First-principles data

- L12 Ni3Pd (Pm-3m): WC density of states within about 0.2 eV of the Fermi energy 1.667 states/eV per atom, spin polarization ratio near the Fermi energy -79.77 %, maximum local spin moment 0.715 μ_B
- AgInAu (Ima2): LDA density of states within about 0.2 eV of the Fermi energy 0.263 states/eV per atom
- Mo3Pd (Pm-3n), on the lattice of Nb3Pd: mBEEF density of states within about 0.2 eV of the Fermi energy 1.153 states/eV per atom
- Ag3BiS2Te2 (C2): rMGGAC density of states within about 0.2 eV of the Fermi energy 0.412 states/eV per atom